Formula  Symmetry  Case  Functional  Wavenumber of the lowest-lying optical phonon at the Brillouin zone centre (negative if imaginary) [cm⁻¹]
2H-WSe$_2$  P6$_3$/mmc  [1$\bar{1}$00]–[11$\bar{2}$0] shear strain: +2.25%  HSE06+D3  20.53
GeF$_4$  I$\bar{4}$3m  at 2 GPa  r²SCAN+D3(BJ)  172.1
γ-InSe  -  at 3 GPa  r²SCAN+D3(BJ)  42.74
Na$_2$Se  P$\bar{3}$m1  -  PBEsol  90.51
K2Sr2AsP  P-4m2  -  PBEsol  70.00
BaCaIrAgN  Imma  (001) in-plane biaxial strain of +0.5%  HSE06  18.37
Ni$_3$SnN  Pm$\bar{3}$m  (111) in-plane biaxial strain of +1.5%  HSE06  54.51
TiMoS4  R3m  -1.6% uniaxial strain along [1-100]  r²SCAN+D3(BJ)  32.24